Computed values

According to LDA, Se(S) (site 2 of 3) in Sc5GeS5 in C2/m (substituted fraction x = 1/20) has an electronic density of states near the Fermi level (within about 0.4 eV) of 0.231 states/eV per atom. At the optB88-vdW level, neutral Va(La) in LaPtAs in P6_3/mmc (calculated in a cell of 24 atoms) shows an electronic density of states near the Fermi level (within about 0.4 eV) of 0.445 states/eV per atom. At the PBEsol level, neutral Va(Cr) in CrMn2Si in P4/mmm (calculated in a cell of 32 atoms) shows an electronic density of states near the Fermi level (within about 0.4 eV) of 0.904 states/eV per atom, a spin polarization near E_F of -18.52 %, a net spin magnetization integrated over the cell of 3.376 Bohr magnetons and a max. atomic spin moment m_s of 0.490 Bohr magnetons. According to r2SCAN, Hf(Ti) in Ti2GaN MAX phase (substituted fraction x = 1/16) has an electronic density of states near the Fermi level (within about 0.4 eV) of 0.415 states/eV per atom.